Computed values

crystal, symmetry, theory, result, experiment
Si2O3, "R-3c, rhombohedral", DFT-HSE06, theoretical energy gap 5.7 eV, -
WKSbO6, "Ima2, orthorhombic", DFT-r2SCAN, density ρ 5.35 g cm⁻³; E_compound − E_competing phases -27 meV/atom; cohesion energy 5.23 eV atom⁻¹, "WKSbO6 (pyrochlore-related, Fd-3m): density = 5.4886 g/cm³ (powder, calculated from X-ray cell)"